Mg2Cd2SnSiO8 (space group Imm2, No. 44) was studied in PW91 (remark: doubtful: it includes the strain energy of another functional's geometry), where its energy of mixing from Mg4SnSiO8 and Cd4SnSiO8 in the F-43m structure equals 33.10 meV/atom.